Simulation summary

gas-phase reaction HfCl4 → HfCl3 + Cl by PBE0-D3(BJ) (remark: not checked against measurements) → reaction enthalpy for bond cleavage at 298 K 499.5 kJ/mol, reaction entropy ΔS_r (298 K, 1 bar) 144 J/(mol K)
gas-phase reaction SiF3(OiPr) → SiF3 + OiPr by r2SCAN-D4//PBE0-D3(BJ) (remark: not checked against measurements) → reaction enthalpy for bond cleavage at 298 K 499.6 kJ/mol
the gas-phase reaction SiH2(OH2) → SiH2 + H2O by ωB97M-V//PBE0-D3(BJ) (remark: not checked against measurements) → reaction enthalpy for bond cleavage at 298 K 62.0 kJ/mol, Gibbs free energy of reaction at 298 K and 1 bar 26 kJ/mol, Gibbs free energy of reaction at 500 K and 1 bar 2 kJ/mol, Gibbs free energy of reaction at 700 K and 1 bar -21 kJ/mol
the gas-phase reaction TiCp2(OEt)2 → TiCp2(OEt) + OEt by ωB97M(2)//PBE0-D3(BJ) (remark: not checked against measurements) → reaction enthalpy for bond cleavage at 298 K 297.9 kJ/mol
the gas-phase reaction InCl2(NH2) → InCl2 + NH2 by ωB97M(2)//PBE0-D3(BJ) (remark: not checked against measurements) → reaction enthalpy for bond cleavage at 298 K 295.7 kJ/mol
gas-phase reaction SbCl2(NEtMe) → SbCl2 + NEtMe by ωB97M(2)//PBE0-D3(BJ) (remark: not checked against measurements) → reaction enthalpy for bond cleavage at 298 K 244.2 kJ/mol
gas-phase reaction SiMe3(OEt) → SiMe3 + OEt by ωB97M(2)//PBE0-D3(BJ) (remark: not checked against measurements) → reaction enthalpy for bond cleavage at 298 K 495.2 kJ/mol
gas-phase reaction La(thd)3 → La(thd)2 + thd, thd: 2,2,6,6-tetramethyl-3,5-heptanedionato by ωB97M-V//PBE0-D3(BJ) (remark: not checked against measurements; the functionals disagree widely) → reaction enthalpy for bond cleavage at 298 K 522.4 kJ/mol, Gibbs free energy of reaction at 298 K and 1 bar 455 kJ/mol, Gibbs free energy of reaction at 500 K and 1 bar 405 kJ/mol, Gibbs free energy of reaction at 700 K and 1 bar 354 kJ/mol
the gas-phase reaction W(OtBu)5 → W(OtBu)4 + OtBu by ωB97M(2)//PBE0-D3(BJ) (remark: not checked against measurements) → reaction enthalpy for bond cleavage at 298 K 289.8 kJ/mol
gas-phase reaction Fe(guan)2 → Fe(guan) + guan, guan: N,N'-diisopropyl-2-dimethylamidoguanidinato by r2SCAN-D4//PBE0-D3(BJ) (remark: not checked against measurements; a ground state's spin is unsure) → reaction enthalpy for bond cleavage at 298 K 395.9 kJ/mol
gas-phase reaction SeBr2 → SeBr + Br by r2SCAN-D4//PBE0-D3(BJ) → reaction enthalpy for bond cleavage at 298 K 200.3 kJ/mol
gas-phase reaction Si(nPr)4 → Si(nPr)3 + nPr by ωB97M(2)//PBE0-D3(BJ) → reaction enthalpy for bond cleavage at 298 K 377.4 kJ/mol
gas-phase reaction ZnEt2(NH3) → ZnEt2 + NH3 by ωB97M-V//PBE0-D3(BJ) (remark: not checked against measurements) → reaction enthalpy for bond cleavage at 298 K 32.0 kJ/mol, Gibbs free energy of reaction at 298 K and 1 bar -8 kJ/mol, Gibbs free energy of reaction at 500 K and 1 bar -36 kJ/mol, Gibbs free energy of reaction at 700 K and 1 bar -64 kJ/mol
gas-phase reaction Si(tBu)Cl3 → SiCl3 + tBu by CCSD(T)//PBE0-D3(BJ) → reaction enthalpy for bond cleavage at 298 K 364.4 kJ/mol
gas-phase reaction PH2(NEt2) → PH2 + NEt2 by PBE0-D3(BJ) (remark: not checked against measurements) → reaction enthalpy for bond cleavage at 298 K 259.1 kJ/mol, reaction entropy ΔS_r (298 K, 1 bar) 173 J/(mol K)
the gas-phase reaction Ge(tBu)Cl3 → GeCl3 + tBu by ωB97M-V//PBE0-D3(BJ) → reaction enthalpy for bond cleavage at 298 K 303.9 kJ/mol, Gibbs free energy of reaction at 298 K and 1 bar 241 kJ/mol, Gibbs free energy of reaction at 500 K and 1 bar 198 kJ/mol, Gibbs free energy of reaction at 700 K and 1 bar 156 kJ/mol
gas-phase reaction ScCl3(NH3) → ScCl3 + NH3 by CCSD(T)//PBE0-D3(BJ) (remark: not checked against measurements) → reaction enthalpy for bond cleavage at 298 K 160.3 kJ/mol
gas-phase reaction Ru(CO)3(tBu-dad) → Ru(CO)3 + tBu-dad, tBu-dad: 1,4-di-tert-butyl-1,4-diazabutadiene by r2SCAN-D4//PBE0-D3(BJ) (remark: not checked against measurements; the program warned about an electronic state) → reaction enthalpy for bond cleavage at 298 K 286.4 kJ/mol
gas-phase reaction PF4 → PF3 + F by CCSD(T)//PBE0-D3(BJ) → reaction enthalpy for bond cleavage at 298 K 225.8 kJ/mol
gas-phase reaction Cr(CO)6 → Cr(CO)5 + CO by ωB97M(2)//PBE0-D3(BJ) (remark: this method missed its lab check) → reaction enthalpy for bond cleavage at 298 K 188.8 kJ/mol
gas-phase reaction In(NEt2) → In + NEt2 by CCSD(T)//PBE0-D3(BJ) (remark: not checked against measurements; spin-orbit coupling is treated only roughly) → reaction enthalpy for bond cleavage at 298 K 247.9 kJ/mol
the gas-phase reaction SeMe(OtBu) → SeMe + OtBu by r2SCAN-D4//PBE0-D3(BJ) (remark: not checked against measurements) → reaction enthalpy for bond cleavage at 298 K 209.5 kJ/mol
gas-phase reaction Ti(NMe2)4(NMe3) → Ti(NMe2)4 + NMe3 by ωB97M-V//PBE0-D3(BJ) (remark: not checked against measurements; a ligand is only loosely held) → reaction enthalpy for bond cleavage at 298 K 18.3 kJ/mol, Gibbs free energy of reaction at 298 K and 1 bar -26 kJ/mol, Gibbs free energy of reaction at 500 K and 1 bar -59 kJ/mol, Gibbs free energy of reaction at 700 K and 1 bar -93 kJ/mol
the gas-phase reaction Pt(CO)3(PF3) → Pt(CO)2(PF3) + CO by ωB97M(2)//PBE0-D3(BJ) (remark: not checked against measurements) → reaction enthalpy for bond cleavage at 298 K 72.8 kJ/mol